Calculated properties

compound, symmetry, method, volume [Å³ per atom]
Cs2LaNpSe4, P-3m1, r²SCAN+rVV10, 35